Computed values

DD-PBE0 on r2SCAN geometries gives Y interstitial in a-Si2N2O (charge state +1, averaged over cells) (remark: not checked against measurements; a learned potential made the glass; the guest binds to a flaw of the glass in some cells; a lower path may be missing; the glass settles at the lowest site, which raises the barrier) an energy barrier to migrate 10 Å from the most stable site of 4.84 eV. HSE06 on r2SCAN geometries predicts that an O atom (bonded to 2 Ga and 1 Zn; 2.49 Å from the defect) at interstitial H (charge -1; as a hydroxyl; nearest metals Ga at 2.3 Å, Ga at 2.5 Å, Ga at 2.5 Å, Zn at 3.0 Å and Zn at 3.5 Å) in amorphous Ga-Zn-O with Ga:Zn = 1:2 (remark: such values missed their lab check; a learned potential made the glass; metals trap two of the electrons, and in HSE06 such forms are almost never as stable as charge +1) has a C_Q (e²qQ/h) of ¹⁷O of 6.26 MHz. PBE0-D3(BJ)//ωB97X-D3(BJ) predicts that the gas-phase dissociation Ru(CO)(tBu-dad) → Ru(tBu-dad) + CO (tBu-dad: 1,4-di-tert-butyl-1,4-diazabutadiene) (remark: not checked against measurements; a ground state's spin is unsure) has a bond dissociation energy (BDE) at 0 K of 2.48 eV. r²SCAN predicts that an O atom (bonded to 1 Ga and 2 Zn; 3.72 Å from the defect) at an O vacancy (charge 0; the missing O was bonded to 1 In and 3 Zn; nearest metals In at 1.8 Å, Zn at 1.9 Å, Zn at 2.1 Å, Zn at 2.7 Å and Zn at 3.7 Å) in amorphous 5:1:6 indium-gallium-zinc oxide (remark: such values missed their lab check; a learned potential made the glass) has a C_Q (e²qQ/h) of ¹⁷O of 3.86 MHz and a η (EFG) of 0.76. rev-vdW-DF2 predicts that the band of the O-H stretch of hydrogen-bonded OH bonded to Hf and Si (one mode per cell) at the reacting site before the step O-HfBr3* + H2S → O-HfBr2(SH)* + HBr (earlier: HfBr4 binds at O-H and loses Br as HBr) on α-cristobalite SiO2(101) surface with 4.9 single silanol groups per nm² (supercell cross-section 1.6 nm²) (remark: not checked against measurements) has an out-of-plane IR intensity per cell of 1.8 km/mol. RPBE//rev-vdW-DF2 predicts that the dissociation of adsorbed AlH(CH3)2 into adsorbed Al(CH3)2 and H on Al/Ir-terminated IrAl(110) at a preadsorbed Ir coverage of 15.6 nm⁻² (cell cross-section 1.02 nm^2) (remark: this method puts whole depositions too far uphill; a bond is so stretched that an adsorbate may be little more than its pieces; a pose with a barely broken bond is lower; an adsorbed state may be short-lived; it may split as it lands) has a reaction energy E_rxn, non-interacting separate adsorbates of -0.08 eV. B3LYP-D4/C-PCM predicts that the second intermediate in the aqueous oxidation of the Si-Si bond of Si(OH)2-Si on an edge of a ten-atom cage cut from silicon and capped with H, as on a (100) face (a cluster model of silicon) by H2O2 with HCl (3 further explicit waters, etchant at 1 mol/L, its parts already together, multistep oxidation; at this point: adduct) has a Si(central)–Si(leaving) bond length of 2.358 Å. rev-vdW-DF2 gives the band of the C-H stretch of CH bonded to two C, Ir and Pt (2 modes per cell) at the reacting site after the step Pt(MeCp)Me3 → C9H15Pt* + H* (Pt(MeCp)Me3 dissociates at a C-H bond of the ring's methyl) on clean (111) surface of iridium (supercell cross-section 1.0 nm²) (remark: such values missed their lab check in r2SCAN+rVV10; the product may have lower forms) an intensity-weighted band center in the harmonic approximation of 3080 cm-1. RPBE gives a single S adatom on bare CoSi2(111), ending in a Si-Co-Si trilayer (remark: the same calculation in r2SCAN+rVV10 missed its lab check on barriers) a hopping barrier along the easiest diffusion direction of 0.395 eV. r2SCAN + harmonic transition-state theory gives a-HfO2/a-SiO2 interface with a nearby oxygen vacancy (0.6 Å into the amorphous HfO2 from interface 2, total charge +2, reaction: H in the O vacancy + H on a nearby anion → the vacancy + H2) (remark: one path at one site in one model; may include a change elsewhere in the stack; an end point may not be fully relaxed; the reactants have a lower arrangement; only H's modes are counted; no tunnelling; not checked against measurements) a hydrogen/deuterium rate ratio of the forward reaction at 125 °C of 3.6 and a hydrogen/deuterium rate ratio of the forward reaction at 400 °C of 2.2. HSE06 on r2SCAN geometries gives an O atom (bonded to 2 In and 2 Zn; 3.07 Å from the defect) at an O vacancy holding one H (charge -1; as H on metal; the missing O was bonded to 5 Zn; nearest metals Zn at 1.8 Å, Zn at 1.9 Å, Zn at 2.1 Å, Zn at 2.2 Å and Zn at 2.3 Å) in amorphous In-Zn-O with In:Zn = 1:2 (remark: such values missed their lab check; a learned potential made the glass; it may ionize in a larger cell; metals trap two of the electrons, and in HSE06 such forms are almost never as stable as charge +1) a C_Q (e²qQ/h) of ¹⁷O of -2.49 MHz. HSE06 on r2SCAN geometries gives a Zn atom (bonded to 3 O; to 4 O without the defect; 1.78 Å from the defect) at an O vacancy (charge 0; the missing O was bonded to 1 In and 3 Zn; nearest metals Zn at 1.6 Å, Zn at 1.8 Å, Zn at 1.8 Å, In at 2.6 Å and Zn at 3.1 Å) in amorphous In-Zn oxide (In:Zn = 1:3) (remark: such values missed their lab check; a learned potential made the glass) a ⁶⁷Zn quadrupolar coupling constant C_Q of 21.1 MHz. rev-vdW-DF2 gives Al(CH2CHCH2)I2 adsorbate on Ni2Al3(10-11), Al-terminated a change in zero-point vibrational energy (ZPVE) upon adsorption of -0.03 eV, a net Bader charge of the adsorbate of -2.32 e, a work-function difference between the surface with and without the adsorbate, one adsorbate per 1.21 nm² of 0.39 eV and a highest unscaled harmonic adsorbate frequency ω_max of 2955 cm-1. HSE06 on r2SCAN geometries gives an O atom (bonded to 3 In and 1 Zn at 1.96 to 2.20 Å) in amorphous In-Ga-Zn oxide (In:Ga:Zn = 2:3:1) (defect-free, quenched sample 7) (remark: such values missed their lab check; a learned potential made the glass) a C_Q (e²qQ/h) of ¹⁷O of -2.65 MHz. LAK on r2SCAN geometries predicts that Ga2O3 (amorphous) (undefected) (remark: such values missed their lab check; a learned potential made the glass) has a site- and sample-averaged magnitude of the quadrupolar coupling C_Q for ¹⁷O (8 quenched samples) of 4.82 MHz, a mean ¹⁷O QCC magnitude (C_Q, lowest of 8 quenched configurations) of 4.68 MHz, a site-averaged absolute NQCC (C_Q) of O-17, maximum among 8 quenched structures of 4.97 MHz, a 1σ spread of the average magnitude of the ¹⁷O nuclear quadrupole coupling constant (C_Q) over 8 quenched structures of 0.09 MHz, a gallium-71 mean absolute C_Q (average of 8 quenched samples) of 16.7 MHz and an average magnitude of the ⁷¹Ga quadrupole coupling constant C_Q, minimum of 8 quenched samples of 16.1 MHz. TASK on r2SCAN geometries predicts that 4H-SiC (P63mc) with Be on 6.25% of the C sites (3.0×10²¹ cm⁻³) (periodic array of neutral dopants, site beside 4 Si (quasi-cubic), at the undoped r2SCAN lattice, site symmetry 3m, no spin-orbit coupling) (remark: not checked against measurements; another form is close in energy, and other methods may prefer it; the valence band edge is ill-defined) has a calculated center energy of the second-lowest minority-spin in-gap band relative to Ev of 1.06 eV, a calculated lower band edge of the second-lowest minority-channel impurity band in the gap above EV of 0.69 eV, a calculated top of the second-lowest minority-spin impurity band in the gap above the valence band edge of 2.49 eV, a filling of the second-lowest spin-minority impurity band within the gap of 81 %, a beryllium fraction of the 2nd-lowest minority-spin impurity band in the gap of 29 % and a contribution from atoms neighbouring the Be impurity to the second-lowest-lying minority-spin defect band in the gap of 32 %. LDA on r2SCAN+rVV10 geometries predicts that an orthorhombic (Pca2_1) Hf0.5Zr0.5O2(001) ferroelectric capacitor with Mo(110) electrodes at zero bias (8 cation planes thick, ordered alloy, bcc Mo strained to fit the film, abrupt single-domain model, polarization relative to cubic fluorite, Ru replacing the metal in the top electrode's first plane, P pointing away from the top interface) (remark: not checked against measurements) has a shift of the electron Schottky barrier at the upper interface relative to the unmodified interface of 0.30 eV. r²SCAN predicts that an O atom (bonded to 1 In and 3 Zn; 3.58 Å from the defect) at an O vacancy holding one H (charge -1; as H on metal; the missing O was bonded to 2 In and 1 Zn; nearest metals In at 1.8 Å, In at 1.9 Å, Zn at 2.2 Å, Ga at 3.3 Å and Zn at 3.5 Å) in non-crystalline InGaZnO4 formed by cooling at 3 kelvin per picosecond (remark: such values missed their lab check; a learned potential made the glass; it may ionize in a larger cell; metals trap two of the electrons, and in HSE06 such forms are almost never as stable as charge +1) has a C_Q (e²qQ/h) of ¹⁷O of -2.29 MHz and a η (EFG) of 0.57. PBE0-D3(BJ)//ωB97X-D3(BJ) gives the pre-reaction complex of the gas-phase ligand exchange NbH3F2 + AlH3 → NbH4F + AlH2F (S = 0) (remark: not checked against measurements) a ΔH_298 with respect to the isolated reactants of -117.7 kJ mol⁻¹. HSE06 on r2SCAN geometries gives an O atom (bonded to 3 In at 2.05 to 2.28 Å) in amorphous 3:1:1 indium-gallium-zinc oxide (undefected host, quenched structure no. 5) (remark: such values missed their lab check; a learned potential made the glass) a C_Q (e²qQ/h) of ¹⁷O of 3.62 MHz. HSEsol gives an In–Ta defect pair (In(Hf)–Ta(Hf)) in m-hafnium oxide (most stable geometry for each charge state) (remark: the supercell may bias an open shell's anisotropy; not checked against measurements) an algebraically smallest eigenvalue of Pij, the elastic dipole tensor, in the +1 charge state with EF at the valence-band edge (positive if the crystal expands) of -4.1 eV, an intermediate principal component of the defect elastic dipole in charge state +1, Fermi energy at the valence-band maximum, positive for a defect that expands the host of -0.2 eV and a maximum principal elastic dipole, charge +1, EF − E_VBM = 0 (positive for expansion) of 1.7 eV. r²SCAN gives interstitial P in zinc-blende InP (space group F-43m) (net spin 0 μB at charge +3 and 1 μB at charge +2) (remark: one charge is never the lowest (negative U); such energies were too low in their lab check) a vertical optical emission energy, conduction band to defect, charge +3 before capture of 0.35 eV and a vertical photoionization energy for hole emission from charge state +3 of 0.68 eV. optB86b-vdW on r2SCAN geometries predicts that a Fe atom occupying a Ta lattice site (Fe(Ta)) in Ta4N5 (space group I4/m, #87) (remark: not checked against measurements) has a solution energy of Fe relative to bulk Fe and bulk Ta of 2.89 eV. RPBE//rev-vdW-DF2 gives the reaction Zr(CH3)2(Cp)* → Zr(CH3)2* + (Cp)* on Al-terminated D023-ZrAl3(110) (remark: a much lower path may exist; DFT didn't follow the whole path) an Ea from the adsorbed reactant of 1.81 eV. RPBE predicts that Ga at the Cu(111)/α-quartz SiO2(0001) coincidence interface with O-terminated SiO2 (areal solute density 1/0.66 nm⁻², commensurate 4:1 surface cells, θ = 0°, ε(SiO2) = 2.8%, 2.8%) (remark: not checked against measurements; an idealized interface, with no sites tried inside the SiO2) has a lowest segregation energy, referenced to a substitutional site in bulk Cu (negative values favour segregation) of -0.54 eV. HSE06 on r2SCAN geometries gives an O atom (bonded to 2 In, 1 Ga and 1 Zn; 2.75 Å from the defect) at an O vacancy holding one H (charge -1; as H on metal; the missing O was bonded to 1 In, 2 Ga and 1 Zn; nearest metals Ga at 1.6 Å, Ga at 1.6 Å, Zn at 2.1 Å, In at 2.1 Å and In at 3.7 Å) in amorphous 2:1:1 indium-gallium-zinc oxide (remark: such values missed their lab check; a learned potential made the glass; it may ionize in a larger cell; metals trap two of the electrons, and in HSE06 such forms are almost never as stable as charge +1) a C_Q (e²qQ/h) of ¹⁷O of 2.55 MHz. G0W0@ωB97X-D3(BJ)//ωB97X-D3(BJ) predicts that gaseous C3F8 (name: octafluoropropane) has an EB of occupied level 1 (numbered from the HOMO, degenerate levels grouped) of 13.9 eV, an EB of occupied level 2 (numbered from the HOMO, degenerate levels grouped) of 15.7 eV, an EB of occupied level 3 (numbered from the HOMO, degenerate levels grouped) of 16.2 eV, an EB of occupied level 4 (numbered from the HOMO, degenerate levels grouped) of 16.5 eV, an EB of occupied level 5 (numbered from the HOMO, degenerate levels grouped) of 17.1 eV and an EB of occupied level 6 (numbered from the HOMO, degenerate levels grouped) of 17.7 eV. r²SCAN predicts that interstitial H in non-crystalline Sn-Zn oxide of metal ratio Sn:Zn = 1:2 (remark: a learned potential made the glass; not checked against measurements; the RPA puts such levels lower in energy; some of its traps are shallow in r2SCAN, and may ionise in a larger cell) has a sample-to-sample standard deviation of the +1/-1 charge-state transition level, between the ground-state sites of each charge of 0.21 eV. HSE06 predicts that a W atom occupying a Pb lattice site (W(Pb)) in rock-salt lead sulfide (remark: a charge may not be stable; a further charge may be stable; this method missed its lab check) has a highest thermodynamically stable charge state of 4 e. transition-state theory on PBEsol predicts that one Ti adatom at the A step of Pd(111), the step with a square microfacet (remark: the same calculation in r2SCAN+rVV10 missed its lab check on barriers; the adatom is metastable, as it's lower once it enters or rearranges the surface) has a rate constant k(25 °C) per path for descent of the step by hopping of 2.9e-08 s⁻¹, a rate constant k(100 °C) per path for descent of the step by hopping of 0.00032 s⁻¹, a rate constant k(250 °C) per path for descent of the step by hopping of 13 s⁻¹ and a rate constant k(400 °C) per path for descent of the step by hopping of 4500 s⁻¹. r2SCAN+rVV10 gives CF4 adsorbed on the clean GaAs(110) surface (non-dissociative adsorption, θ = 0.74 nm⁻²) a distortion energy of the surface on adsorption of 0.00 eV, an energy cost of distorting the adsorbate from its free geometry to its adsorbed geometry of 0.00 eV, an interaction energy of the deformed adsorbate and surface of -0.23 eV, an Ec^nl contribution to E_ads of -0.16 eV, an adsorption-induced change in zero-point energy of 0.01 eV and a highest harmonic ν̃ of the adsorbate of 1250 cm-1. HSE06 on r2SCAN geometries predicts that Si-site Tl at a perfect (undissociated) screw dislocation in silicon (space group Fd-3m, #227) (Burgers vector 1/2⟨110⟩, line along ⟨110⟩, core structure: glide set, reconstructed with a double period, one defect per 15.4 Å of line) (remark: the same calculation in r2SCAN missed its lab check) has a segregation energy to the dislocation for charge state -1, sign chosen so that positive means attraction of 0.56 eV and a segregation energy to the dislocation for charge state 0, sign chosen so that positive means attraction of 0.89 eV.